DFT results

With r2SCAN+D3(BJ), we obtain for AgAuBr3Cl [Cc] a heat of formation of -0.50 eV/atom.
With DFT-LDA, we obtain for Sn4S2SeTe [Cm] (remark: doubtful: it includes the strain energy of another functional's geometry) a heat of formation of -0.43 eV/atom.
Calculations on SrYAuSe3 [Cmcm] with HISS yield a theoretical Eg of 2.38 eV.
Calculations on MgHg5Se4Te2 [P3m1] with LC-ωPBE yield a theoretical Eg (direct) of 4.164 eV.
Calculations on Ge7C3 [Imm2] with GGA-PBEsol (remark: without LO-TO splitting) yield a highest optical phonon frequency at Γ of 598 cm⁻¹.
Calculations on TiPt2Se6 [P-3m1] (under 4 GPa) with r2SCAN+D3(BJ) yield a lowest zone-center optical phonon frequency (negative if imaginary) of 37.92 cm⁻¹.
Calculations on CdHgSSe [P3m1] with HISS yield a conduction-band effective mass of 0.10 m_e.
Calculations on CsPbBr3 [R-3c] with DFT-LDA (remark: without LO-TO splitting) yield a highest optical phonon frequency at Γ of 169 cm⁻¹.